First-principles data

According to r2SCAN+rVV10, the reaction O-SiMe2(NMe2)* + H2O2 → O-SiMe2(OOH)* + HNMe2 (co-reactant's ligand exchange; following O-H* + SiMe2(NMe2)2 → O-SiMe2(NMe2)* + HNMe2; the grafted Si is bonded to one O of the surface) on α-cristobalite SiO2(101) with 4.9 single Si-OH groups per nm² (periodic surface cell, 1.63 nm²) (remark: this method missed its lab check on barriers; a higher saddle may lie on the way; a lower path may exist) has a barrier height referenced to the adsorbed state of 0.82 eV, a TS energy vs. separated reactants of 0.05 eV, a reverse activation energy from the adsorbed products of 1.43 eV and a max(Ej − Ei) over all states i and later states j of the reaction path, including the desorbed state of 1.02 eV.
According to rev-vdW-DF2//r2SCAN+rVV10, the etch step H2O2(g) → H2O (near the surface, with no covalent bond to it) + O (on a further Si and a further Si), with the surface's Si-Si parted (the first reaction of H2O2 near the Si-Ge back bond of (*Ge)2(*GeH)SiH; Ge in place of three of the site's Si neighbours) on silicon (100)-(2×1) with a single hydrogen on each dimer atom (1.18 nm^2 surface supercell) (remark: r2SCAN+rVV10 missed its lab check on barriers; another bond may react more easily) has an E(TS) − E(adsorbed state) of 0.57 eV, an ETS relative to the separated reactants of 0.30 eV, an activation barrier in the reverse direction of 4.93 eV and an overall barrier (largest rise from any state to a later one) of 0.57 eV.